With vdW-DF-cx, we obtain for ScPbS2 in P4/mmm (remark: doubtful: it includes the strain energy of another functional's geometry) an energy of mixing from ScS and PbS in the Fm-3m structure of 300.2 meV/atom.